DFT results

crystal & space group & case & functional & EA [eV] \\
\hline
Ba$_{2}$Cu$_{2}$O$_{3}$ & #12 & (100) surface, 6.5 Å film & rVV10 & 2.03 \\
SrTiF6 & R-3m & (11-20) surface, 3.6 Å film & r²SCAN & 4.35 \\
Cs$_{2}$RbFeF$_{6}$ & #225 & (110) surface, 13.0 Å film & LDA & 3.95 \\
SrCaMgAsSb & #36 & (100) surface, 9.0 Å film & HSE06 & 2.84 \\